Calculated properties

Within transition-state theory on r2SCAN+rVV10, the reaction O-H* + Zr(NMe2)4 → O-Zr(NMe2)3* + HNMe2 (with further changes of bonds; Zr(NMe2)4 = tetrakis(dimethylamido)zirconium) on TiN(111) capped by 1 ML O in the next-layer N positions, with one in three O bearing H (10 Pa gas pressure, 0.93 nm² cell) (remark: this method missed its lab check on sticking probabilities; a lower, reacted state exists; an upper limit; no saddle was found) is found to have a lg of the reactive collision probability at the surface at 250 °C of 0.0. Within transition-state theory on r2SCAN+rVV10, the reaction C4H11O3Si* + H* → C4H10 + H2O3Si* at a full inhibitor layer of butyltrihydroxysilane (bound by Si(nBu)(OH)3 + OH* → SiC4H11O3* + H2O; 4.2 per nm²) on amorphous HfO2 with 6.7×10¹⁴ OH/cm² (supercell area of 1.19 nm²) (remark: this method missed its lab check on layers' densities and losses; a higher saddle may lie on the way; one patch of a glass that a learned potential made; other bonds change too; the loss may only thin the layer; with estimated vibrations) is found to have a log10(net TOF / s⁻¹) at 150 °C, without competing reactions of -21.4, a log10(net TOF / s⁻¹) at 250 °C, without competing reactions of -14.8, a log10(net TOF / s⁻¹) at 350 °C, without competing reactions of -10.3 and a log10(net TOF / s⁻¹) at 450 °C, without competing reactions of -7.1. The reaction O-H* + Mn(iPr-amd)2 → O-Mn(iPr-amd)* + HiPr-amd (Mn(iPr-amd)2 = bis(N,N'-diisopropylacetamidinato)manganese) on methylated amorphous SiO2 as a model for SiOCH, with 2.8 Si–CH3 nm⁻² and 1.4 OH nm⁻² (10 Pa gas pressure, 1.45 nm² cell) was studied in transition-state theory on r2SCAN+rVV10 (remark: this method missed its lab check on sticking probabilities; an upper limit; no saddle was found; one patch of a glass that a learned potential made; the slab may have a lower form), where its lg of the reactive collision probability at the surface at 250 °C equals 0.0. The reaction [C6H6N]* + Si(OH)(OtBu)3 → OH* + [C6H6N]Si(OtBu)3* (Si(OH)(OtBu)3 = tris(tert-butoxy)(hydroxy)silane) at a full inhibitor layer of aniline (bound by aniline → C6H6N* + ½ H2; 2.7 per nm²) on bare W(110) (1.48 nm² cell, gas at 10 Pa) was studied in transition-state theory on rev-vdW-DF2//r2SCAN+rVV10 (remark: not checked against measurements; an unconfirmed saddle; with estimated vibrations), where its Arrhenius activation energy of the surface reaction starting from the adsorbed state at 250 °C equals 1.51 eV, its log k (base 10, k in s⁻¹) for the surface reaction from the adsorbed state at 250 °C equals -3.0, its decadic logarithm of the reverse reaction rate constant, k in s⁻¹, at 250 °C equals 1.4 and its log10(r_fwd / s⁻¹) per site at 250 °C, reverse reaction neglected equals -10.5.